Calculated properties

crystal  case  functional  remark  nuclear quadrupole coupling constant C_Q of ¹⁷O [MHz]
amorphous InGaO_x (In/Ga = 2/1)  O atom (bonded to 3 In at 2.03 to 2.11 Å), no defects, quench #4  HSE06 on r2SCAN geometries  such values missed their lab check; a learned potential made the glass  4.72
amorphous 2:3:1 indium-gallium-zinc oxide  O atom (bonded to 2 In, 1 Ga and 1 Zn at 1.88 to 2.26 Å), no defects, quench #6  HSE06 on r2SCAN geometries  such values missed their lab check; a learned potential made the glass  -1.62